Formula, Symmetry, Functional, Remark, Alloy formation enthalpy from the Fm-3m parent compounds K₂LiAlH₆ and Cs₂LiAlH₆ [meV atom⁻¹]
AlLiKCsH₆, F-43m, RPA@r2SCAN, doubtful: it includes the strain energy of another functional's geometry, 19.71